DFT results

monoclinic zirconia, N(O)–N(O), charge +2, spin 1, on the O site with 3 Zr at a mean 2.09 Å and the O site with 3 Zr at a mean 2.09 Å, about C1 symmetry, nucleus: Zr with 5 O at 2.03 to 2.17 Å and 2 N at 2.23 to 2.38 Å, 2.23 Å from the atom with the most spin
functional: PBEsol on HSE06 geometries
remark: the ground state is unsure; the isotropic part lacks core polarization
axial hyperfine parameter b of ⁹¹Zr (defined by A∥ = a + 2b): -4.98 MHz